We ran r2SCAN meta-GGA on a Zn atom (bonded to 4 O; to 5 O without the defect; 3.40 Å from the defect) at an O vacancy (charge +2; the missing O was bonded to 1 In, 1 Ga and 2 Zn; nearest metals Zn at 1.6 Å, In at 2.3 Å, Zn at 2.3 Å, Ga at 2.7 Å and In at 3.4 Å) in amorphous InGaZnO4 (cooled at 270 K/ps) (remark: such values missed their lab check; a learned potential made the glass) and found that its electric quadrupole interaction constant C_Q(⁶⁷Zn) is 19.3 MHz and its asymmetry parameter η of the electric field gradient tensor is 0.88.
When a Zn atom (bonded to 5 O at 1.99 to 2.17 Å) in a-InGaZnO (In:Ga:Zn = 2:1:2) (non-defective cell, melt-quench realization 3) is calculated with LAK on r2SCAN geometries (remark: such values missed their lab check; a learned potential made the glass), the electric quadrupole interaction constant C_Q(⁶⁷Zn) is -10.2 MHz.
We ran r2SCAN meta-GGA on a Zn atom (bonded to 4 O; 3.11 Å from the defect) at interstitial H (charge -1; as H on metal; nearest metals Zn at 1.6 Å, Zn at 1.6 Å, In at 2.7 Å, Zn at 3.1 Å and Zn at 3.2 Å) in a-InGaZnO (In:Ga:Zn = 1:3:6) (remark: such values missed their lab check; a learned potential made the glass; usually not the lowest form at this charge; includes a lasting rearrangement of the glass) and found that its electric quadrupole interaction constant C_Q(⁶⁷Zn) is 12.1 MHz and its asymmetry parameter η of the electric field gradient tensor is 0.69.
We ran r2SCAN with semicore states on a Zn atom (bonded to 4 O at 1.90 to 2.08 Å) in a-InGaZnO (In:Ga:Zn = 2:1:1) (non-defective cell, melt-quench realization 3) (remark: such values missed their lab check; a learned potential made the glass) and found that its electric quadrupole interaction constant C_Q(⁶⁷Zn) is -25.9 MHz.
When a Zn atom (bonded to 4 O; 3.82 Å from the defect) at interstitial H (charge -1; as H on metal; nearest metals Zn at 1.9 Å, In at 1.9 Å, In at 2.1 Å, In at 3.2 Å and In at 3.3 Å) in a-InGaZnO (In:Ga:Zn = 2:2:1) is calculated with HSE06 on r2SCAN geometries (remark: such values missed their lab check; a learned potential made the glass; usually not the lowest form at this charge), the electric quadrupole interaction constant C_Q(⁶⁷Zn) is -6.4 MHz.
When a Zn atom (neighbours O at 1.92, 1.94 and 2.09 Å; H at 1.76 Å; nearest metal Zn at 2.95 Å; 1.76 Å from the defect) at an O vacancy holding two H (charge +2; as one H on metal and a hydroxyl; the missing O was bonded to 3 In and 1 Zn; nearest metals Zn at 2.1 Å, In at 2.1 Å, In at 2.2 Å, In at 2.7 Å and Zn at 2.8 Å) in a-InZnO (In:Zn = 1:3) is calculated with r2SCAN meta-GGA (remark: such values missed their lab check; a learned potential made the glass), the electric quadrupole interaction constant C_Q(⁶⁷Zn) is 24.4 MHz and the asymmetry parameter η of the electric field gradient tensor is 0.74.
We ran r2SCAN meta-GGA on a Zn atom (bonded to 5 O; to 4 O without the defect; 2.35 Å from the defect) at interstitial H (charge +1; as a hydroxyl; nearest metals Zn at 2.3 Å, Ga at 2.4 Å, Ga at 2.7 Å, Zn at 2.8 Å and Zn at 3.2 Å) in a-InGaZnO (In:Ga:Zn = 1:1:4) (remark: such values missed their lab check; a learned potential made the glass; includes a lasting rearrangement of the glass) and found that its electric quadrupole interaction constant C_Q(⁶⁷Zn) is -9.0 MHz and its asymmetry parameter η of the electric field gradient tensor is 0.30.
When a Zn atom (bonded to 5 O; 3.48 Å from the defect) at an O vacancy (charge 0; the missing O was bonded to 3 In and 1 Ga; nearest metals In at 1.4 Å, Ga at 2.1 Å, In at 2.3 Å, In at 2.6 Å and Zn at 3.3 Å) in amorphous In-Ga-Zn oxide (In:Ga:Zn = 3:2:1) is calculated with HSE06 on r2SCAN geometries (remark: such values missed their lab check; a learned potential made the glass; it may ionize in a larger cell), the electric quadrupole interaction constant C_Q(⁶⁷Zn) is 17.9 MHz.
We ran r2SCAN meta-GGA on a Zn atom (bonded to 4 O; 3.25 Å from the defect) at interstitial H (charge +1; as a hydroxyl; nearest metals Zn at 2.3 Å, Zn at 2.4 Å, Zn at 2.5 Å, Zn at 2.8 Å and Zn at 3.2 Å) in amorphous Ga-Zn oxide (Ga:Zn = 1:1) (remark: such values missed their lab check; a learned potential made the glass) and found that its electric quadrupole interaction constant C_Q(⁶⁷Zn) is -15.5 MHz and its asymmetry parameter η of the electric field gradient tensor is 0.39.
We ran LAK on r2SCAN geometries on a Zn atom (bonded to 4 O; 2.33 Å from the defect) at interstitial H (charge -1; as a hydroxyl; nearest metals Zn at 2.3 Å, In at 2.6 Å, In at 2.8 Å, Zn at 2.9 Å and In at 2.9 Å) in amorphous In-Ga-Zn oxide (In:Ga:Zn = 5:1:6) (remark: such values missed their lab check; a learned potential made the glass; it may ionize in a larger cell; metals trap two of the electrons, and in HSE06 such forms are almost never as stable as charge +1) and found that its electric quadrupole interaction constant C_Q(⁶⁷Zn) is -16.9 MHz.
We ran HSE06 on r2SCAN geometries on a Zn atom (bonded to 4 O at 1.90 to 2.08 Å) in a-InGaZnO (In:Ga:Zn = 1:2:1) (non-defective cell, melt-quench realization 4) (remark: such values missed their lab check; a learned potential made the glass) and found that its electric quadrupole interaction constant C_Q(⁶⁷Zn) is -25.3 MHz.
We ran r2SCAN meta-GGA on a Zn atom (bonded to 3 O; to 4 O without the defect; 2.56 Å from the defect) at an O vacancy holding two H (charge +2; as one H on metal and a hydroxyl; the missing O was bonded to 3 In and 1 Zn; nearest metals In at 2.0 Å, Zn at 2.1 Å, In at 2.3 Å, In at 2.7 Å and Ga at 3.1 Å) in a-InGaZnO (In:Ga:Zn = 4:2:3) (remark: such values missed their lab check; a learned potential made the glass) and found that its electric quadrupole interaction constant C_Q(⁶⁷Zn) is 51.0 MHz and its asymmetry parameter η of the electric field gradient tensor is 0.69.
We ran LAK on r2SCAN geometries on a Zn atom (bonded to 4 O at 1.89 to 2.05 Å) in amorphous In-Zn oxide (In:Zn = 1:1) (defect-free, quenched sample 4) (remark: such values missed their lab check; a learned potential made the glass) and found that its electric quadrupole interaction constant C_Q(⁶⁷Zn) is 27.5 MHz.
When a Zn atom (bonded to 4 O; 3.39 Å from the defect) at an O vacancy (charge 0; the missing O was bonded to 4 In; nearest metals In at 2.0 Å, In at 2.0 Å, In at 2.5 Å, In at 3.0 Å and Zn at 3.4 Å) in amorphous In-Ga-Zn oxide (In:Ga:Zn = 10:1:1) is calculated with HSE06 on r2SCAN geometries (remark: such values missed their lab check; a learned potential made the glass; it may ionize in a larger cell; the sign means little, as η is near 1), the electric quadrupole interaction constant C_Q(⁶⁷Zn) is 14.6 MHz.
When a Zn atom (bonded to 4 O; to 5 O without the defect; 3.44 Å from the defect) at an O vacancy (charge +2; the missing O was bonded to 2 In and 1 Ga; nearest metals Ga at 2.4 Å, In at 2.6 Å, Ga at 3.2 Å, In at 3.3 Å and Zn at 3.4 Å) in a-InGaZnO (In:Ga:Zn = 3:1:2) is calculated with LAK on r2SCAN geometries (remark: such values missed their lab check; a learned potential made the glass), the electric quadrupole interaction constant C_Q(⁶⁷Zn) is -29.5 MHz.
We ran HSE06 on r2SCAN geometries on a Zn atom (bonded to 4 O at 1.92 to 2.10 Å) in amorphous Ga-Zn oxide (Ga:Zn = 2:1) (defect-free, quenched sample 1) (remark: such values missed their lab check; a learned potential made the glass) and found that its electric quadrupole interaction constant C_Q(⁶⁷Zn) is -26.2 MHz.
We ran r2SCAN meta-GGA on a Zn atom (bonded to 4 O; 3.42 Å from the defect) at an O vacancy (charge 0; the missing O was bonded to 2 In, 1 Ga and 1 Zn; nearest metals Ga at 1.7 Å, In at 2.1 Å, In at 2.4 Å, Zn at 2.7 Å and Zn at 2.9 Å) in a-InGaZnO (In:Ga:Zn = 2:1:3) (remark: such values missed their lab check; a learned potential made the glass; it may ionize in a larger cell) and found that its electric quadrupole interaction constant C_Q(⁶⁷Zn) is -12.4 MHz and its asymmetry parameter η of the electric field gradient tensor is 0.24.
When a Zn atom (bonded to 4 O; 3.92 Å from the defect) at an O vacancy holding two H (charge 0; as two H on metals; the missing O was bonded to 2 Ga and 1 Zn; nearest metals Ga at 1.8 Å, Zn at 2.0 Å, Zn at 2.5 Å, Zn at 2.6 Å and Zn at 3.5 Å) in a-GaZnO (Ga:Zn = 1:2) is calculated with HSE06 on r2SCAN geometries (remark: such values missed their lab check; a learned potential made the glass; includes a lasting rearrangement of the glass; the sign means little, as η is near 1), the electric quadrupole interaction constant C_Q(⁶⁷Zn) is -23.2 MHz.
When a Zn atom (bonded to 4 O; 2.75 Å from the defect) at interstitial H (charge +1; as a hydroxyl; nearest metals In at 2.5 Å, Zn at 2.5 Å, In at 2.7 Å, In at 2.7 Å and Zn at 2.7 Å) in a-InGaZnO (In:Ga:Zn = 1:1:2) is calculated with HSE06 on r2SCAN geometries (remark: such values missed their lab check; a learned potential made the glass), the electric quadrupole interaction constant C_Q(⁶⁷Zn) is -23.0 MHz.
We ran LAK on r2SCAN geometries on a Zn atom (bonded to 4 O; 3.69 Å from the defect) at an O vacancy (charge 0; the missing O was bonded to 1 Ga and 3 Zn; nearest metals Zn at 1.4 Å, Ga at 1.6 Å, Zn at 2.0 Å, Zn at 2.0 Å and Ga at 3.1 Å) in a-InGaZnO (In:Ga:Zn = 1:3:2) (remark: such values missed their lab check; a learned potential made the glass) and found that its electric quadrupole interaction constant C_Q(⁶⁷Zn) is -19.8 MHz.
We ran r2SCAN meta-GGA on a Zn atom (bonded to 4 O at 1.95 to 2.06 Å) (the lower in coupling of 2 such) in a-GaZnO (Ga:Zn = 1:5) (non-defective cell, melt-quench realization 2) (remark: such values missed their lab check; a learned potential made the glass) and found that its electric quadrupole interaction constant C_Q(⁶⁷Zn) is -19.9 MHz and its asymmetry parameter η of the electric field gradient tensor is 0.53.